Computed values

amorphous In-Ga-Zn oxide (In:Ga:Zn = 1:2:1), O atom (bonded to 1 In and 2 Ga at 1.83 to 2.17 Å), defect-free, quenched sample 7 | r2SCAN meta-GGA (remark: such values missed their lab check; a learned potential made the glass) | ¹⁷O quadrupolar coupling constant C_Q 5.73 MHz | electric-field-gradient (EFG) asymmetry η 0.47
reaction cyclo[C(CH3)(SiI2)CHCHCHCH]* → cyclo[C(CH3)(SiI)CHCHCHCH]* + I* on Si-terminated ZrSi2(021) (axes c < a < b) | harmonic transition-state theory on optB88-vdW//rev-vdW-DF2 (remark: the same calculation in rev-vdW-DF2 missed its lab check on barriers; the saddle has no imaginary mode on a rigid slab; the barrier may be too low, as DFT didn't follow the whole path) | log10(k_1/s⁻¹), forward step, T = 200 °C 10.5 | log10(k_1/s⁻¹), forward step, T = 300 °C 10.9 | log10(k_1/s⁻¹), forward step, T = 400 °C 11.1 | 300 °C reverse rate constant per site at unit coverages, log10(k/s⁻¹) 2.4
bare, unpassivated (10-10) AlN, C atom (in CH3; bonded to 3 H, and to Al of the surface) of reacted SiMe3(NHSiMe3) (split into C5H16NSi2 (on Al and N) and CH3 (on Al)), surface concentration Γ = 0.59 nm⁻² | r²SCAN+rVV10 (remark: other products may be lower) | minimum C–H bond length 1.09 Å | longest C–H bond length 1.10 Å | C(adsorbate)-Al(surface) bond distance 1.99 Å | perpendicular height above the outermost heavy atom of the adsorbate-free substrate 2.0 Å
Si0.5Ge0.5(100)(2×1) with two H per dimer (one on each atom), etch step (*Ge)(*Si)(*SiH)GeF + HF(g) + H2O(g) → (*Ge)(*Si)GeF2 + *SiH2 + H2O(g) (HF breaking the Ge-Si dimer bond, with H2O as the proton's relay), reacting Ge with initial Ge–F 1.77 Å, Ge–Si 2.40 and 2.46 Å and Ge–Ge 2.44 Å, 2.46 Å bond cleaved, 1.22 nm² supercell | r²SCAN+rVV10 (remark: its k-points omit Γ, so the gap may be too wide; one random arrangement of the alloy) | position of the slab's lowest empty electronic level after the step and loss of any gaseous product (vacuum level set to zero) -3.69 eV